Simulation summary

| compound | symmetry | case | theory | remark | result |
|---|---|---|---|---|---|
| Ge<sub>3</sub>Te<sub>4</sub> | R-3m | Co-for-Ge substitution (Co<sub>Ge</sub>) (site 1 of 2), 1 in 12 | LDA | doubtful: it includes the strain energy of another functional's geometry | energy of substitution -0.34 eV |
| ScPoBr | Pmmn | neutral antisite Po on the Br sublattice (Po<sub>Br</sub>), 24-atom cell, from the pure elements | optB88-vdW | doubtful: it includes the strain energy of another functional's geometry | E<sub>form</sub> 2.68 eV |
| InAl<sub>3</sub>Cd<sub>2</sub>O<sub>8</sub> | R-3m | - | r²SCAN | - | formation energy -2.43 eV atom⁻¹ |
| RbLaS2 | R-3m | - | GW (G0W0@r²SCAN) | - | calculated minimum direct band gap 4.152 eV |
| FeCoB2 | Pmc21 | - | GGA-PBEsol | - | magnetic moment 0.25 μB/atom |
| Al<sub>5</sub>Ta<sub>4</sub> (100) surface | I4/mmm | 8.8 Å film | HSE | - | calculated band gap E<sub>g</sub> 0.00 eV |
| In2GaAlP4 | Pc | neutral In-on-P antisite (next to 1 Al, 2 Ga and 1 In), 32-atom cell | PBEsol+D3(BJ) | doubtful: the moment doesn't fit the electron count, so bands are partly filled on this k-mesh | net spin magnetic moment per cell 0.671 Bohr magnetons; maximum local spin moment 0.183 Bohr magnetons |
| Mo<sub>4</sub>Ti<sub>3</sub>HfC<sub>8</sub> | P2/m | neutral antisite Hf on the Ti sublattice (Hf<sub>Ti</sub>) (site 2 of 2), 32-atom cell | AM05 | - | D(E) averaged from about 0.4 eV below to about 0.4 eV above E<sub>F</sub> 0.337 states/eV per atom |
| Al<sub>2</sub>VTi<sub>3</sub>N<sub>2</sub> (11-20) surface | P3m1 | 4.4 Å film | LDA | - | D(E) averaged from about 0.2 eV below to about 0.2 eV above E<sub>F</sub> 0.592 states/eV per atom |
| HgZrS<sub>2</sub> (11-20) surface | R-3m | 3.6 Å film | r²SCAN | - | E<sub>vac</sub> − E<sub>VBM</sub> 5.63 eV |
| MgH<sub>2</sub>OCl<sub>2</sub> (100) surface | Pnma | 4.4 Å film | HSE | - | calculated band gap E<sub>g</sub> 6.07 eV |
| hexagonal FeBaO<sub>3</sub> | - | Se-for-Fe substitution (Se<sub>Fe</sub>) (site 1 of 2), 1 in 6 | PBEsol+DMFT | - | maximum PM-phase persistent d-shell moment 4.492 Bohr magnetons; maximum equal-time d-shell moment 4.546 Bohr magnetons |
| BaPbZr2O6 | Cm | neutral H interstitial, 30-atom cell | r²SCAN+rVV10 | - | calculated largest spacing between adjacent energy levels near the Fermi level 2.657 eV; calculated gap between the highest occupied and lowest unoccupied levels 0.000 eV |
| Al<sub>4</sub>CuAg<sub>5</sub> | Pm | neutral antisite Ag on the Al sublattice (Ag<sub>Al</sub>) (site 4 of 4), 40-atom cell, from the pure elements | HSE | doubtful: it includes the strain energy of another functional's geometry | E<sub>form</sub> 0.27 eV |
| 6H-barium ruthenate | P6<sub>3</sub>/mmc | P-for-O substitution (P<sub>O</sub>) (site 2 of 2), 1 in 18 | GGA-PBEsol | - | D(E) averaged from about 0.4 eV below to about 0.4 eV above E<sub>F</sub> 0.621 states/eV per atom |
| HfZrS2Se2 | P21/m | sheet, 1 layer | rVV10 | - | E<sub>vac</sub> − E<sub>VBM</sub> 6.01 eV |
| MgZrRh | Pnma | (001) surface, 12.2 Å film | r²SCAN | - | D(E) averaged from about 0.2 eV below to about 0.2 eV above E<sub>F</sub> 0.674 states/eV per atom |
| Sn<sub>3</sub>Ni<sub>2</sub> (0001) surface | P6<sub>3</sub>/mmc | 18.5 Å film | HSE | doubtful: it includes the strain energy of another functional's geometry | surface energy γ 0.98 J/m^2 |
| Al<sub>2</sub>Au<sub>4</sub>ScCa | R-3m | Si-for-Al substitution (Si<sub>Al</sub>), 1 in 8 | r²SCAN | - | D(E) averaged from about 0.4 eV below to about 0.4 eV above E<sub>F</sub> 0.387 states/eV per atom |
| W<sub>5</sub>GeSi<sub>9</sub> | I4mm | - | PET-MAD-S 1.6 (machine-learned potential) | - | second-order elastic constant C<sub>44</sub> 179.2 GPa; isotropic Poisson ratio (VRH) 0.164 |
| FeHfGe | P4/nmm | - | mBEEF | doubtful: the average over energy may be far from the value at the Fermi level itself, and can even change the other way | D(E) averaged from about 0.4 eV below to about 0.4 eV above E<sub>F</sub> 0.573 states/eV per atom |
| La3TlC | Pm-3m | - | WC | - | D(E) averaged from about 0.4 eV below to about 0.4 eV above E<sub>F</sub> 0.763 states/eV per atom |
| ScAcO<sub>3</sub> | R-3c | neutral vacancy on the Ac sublattice (V<sub>Ac</sub>), 40-atom cell | optB88-vdW | - | calculated largest spacing between adjacent energy levels near the Fermi level 4.177 eV; calculated gap between the highest occupied and lowest unoccupied levels 0.000 eV |
| Ti11Sb5 | C2 | neutral Ti-on-Sb antisite (site 2 of 2), 32-atom cell, Sb-rich | PET-OMat-S (machine-learned potential) | - | E<sub>form</sub> 2.51 eV |